Simulation summary

AlMnNi6 (space group Fm-3m, no. 225) by r2SCAN -> density 8.16 g/cc, ΔE vs. competing phases 16 meV per atom, atomisation energy per atom 4.64 eV per atom, density of states at the Fermi level 0.54 per eV per atom
InLa2 (space group P63/mmc, no. 194) by r2SCAN -> largest atomic magnetic moment 0.39 Bohr magnetons, magnitude of the spin polarization at the Fermi level 60 %
gallium monobromide (space group Fm-3m, no. 225) by r2SCAN+rVV10 -> cell volume per atom 30 Å³ per atom
C15 LuRh2 (space group Fd-3m, no. 227) by PBE -> formation enthalpy -0.7 eV per atom
Al2AuRh (space group Fm-3m, no. 225) by r2SCAN -> total magnetic moment per atom 0.0 μB per atom
Br2Mo3Se2 (space group P-1, no. 2) by r2SCAN+rVV10 -> total magnetic moment per atom 0.0 μB per atom
thorium nitride bromide (space group P4/nmm, no. 129) by r2SCAN+D4 -> total magnetic moment per atom 0.0 μB per atom
TiN on nitride planes Al·Al·Al·Al·Al·Al·Al·Ga·Ga on GaN at −1% strain, In in channel plane 2 by our DFT code (LDA) (remark: planes in order from the GaN) -> sheet density 10.8 10¹²/cm², average barrier height 2.01 eV, min. buckling of a nitride atomic layer 0.57 Å, 2DEG depth 3.51 Å, subband spacing 0.921 eV
sulvanite-type Cu3TaS4 (space group P-43m) by r2SCAN -> cell volume per atom 21 Å³ per atom
Si: the Si(001) surface with 3 O added, structure af8ced by our DFT code (PBEsol) -> relative energy (starting structure = 0) -0.96 eV
BaRu4Sc5 (space group P4/nmm, no. 129) by r2SCAN -> cell volume per atom 23 Å³ per atom
delafossite copper(I) gallium oxide (space group R-3m, no. 166) by r2SCAN+rVV10 -> density 6.36 g/cc, ΔE vs. competing phases -13 meV per atom, atomisation energy per atom 4.77 eV per atom; vs experiment: density 6.034 g/cm³ (X-ray)
InSe grown at 650 °C with anion share 0.78, incorporating 20% GaSe and 10^15 cadmium atoms per cm³ by VASP (PBEsol with hybrid band edges) (remark: an upper limit) -> log10 p (cm^-3) 0.0000
Zr-segregated Σ5(310) GB in Ni by our DFT code (PBE) -> boundary energy σGB -0.250 J m-2, E_seg -1.87 eV per solute, Rice–Wang embrittling potency -0.938 eV per solute, segregation energy ΔE_seg for the least favourably bound solute atom -1.87 eV
AsNaSe2 (space group Cc, no. 9) by r2SCAN+rVV10 -> density 4.13 g/cc, ΔE vs. competing phases -34 meV per atom, atomisation energy per atom 3.04 eV per atom
bismuth orthoborate (space group P21/c, no. 14), point defect Be_B by the study of a defect (r2SCAN, against HSE06's band edges, with one trapped carrier's self-interaction removed) -> defect formation energy at mid-gap under the most favorable growth conditions 0.19 eV